Simulation summary

At the ωB97M-V/SMD//B3LYP-D4 with no outer waters level, the [VO(OH)(H<sub>2</sub>O)<sub>4</sub>]2+ cation in aqueous media (singlet octahedral complex) shows a V–oxo Wiberg bond index of 2.24, a bond order between vanadium and coordinated OH⁻ from Wiberg analysis of 1.22, a lowest Wiberg index between vanadium and an aqua ligand of 0.18 and a WBI_max(V–OH₂) of 0.40.